FeHfF6 (R-3): calculated and measured properties

Lattice constant c
- calculated, PBEsol: 13.95 Å
- lab: 14.03 Å (LiSbF6 type, low-temperature form, at or below 258 K)